r2SCAN+rVV10 gives a single Ru atom adsorbed on the Cu(100) surface at 1/4 ML I coverage (remark: not checked against measurements; the added element's arrangement is assumed) a surface migration energy by the hopping mechanism, easiest direction of 0.663 eV.